Simulation summary

At the PBEsol on HSE06 geometries level, the (Ta_{Sn} + Al_{Sn}) complex in rutile tin(IV) oxide (charge +1, spin 1/2, about Cs symmetry, nucleus: Ta with 6 O at 1.92 to 2.06 Å, part of the defect, 4.7 Å from the atom with the most spin) (remark: transition-metal guests' couplings missed their lab check; the PAW potential made test molecules' isotropic parts too large; the isotropic part lacks core polarization) shows a Fermi contact term of the ¹⁸¹Ta hyperfine coupling of -1.86 MHz. At the DD-PBE0 on HSE06 geometries level, the (H_{i} + Ta_{Zr}) complex in monoclinic zirconium(IV) oxide (space group P21/c, no. 14) (charge +1, spin 1/2, about C1 symmetry, nucleus: Ta with 7 O at 2.06 to 2.20 Å and 1 H at 2.36 Å, part of the defect and with the most spin) (remark: transition-metal guests' couplings missed their lab check; this charge is never the stable one; much of the isotropic part may be the PAW potential's error; the PAW potential made test molecules' isotropic parts too large; the orbital term is left out, and may be large; the isotropic part lacks core polarization) shows a Fermi contact term of the ¹⁸¹Ta hyperfine coupling of -509 MHz.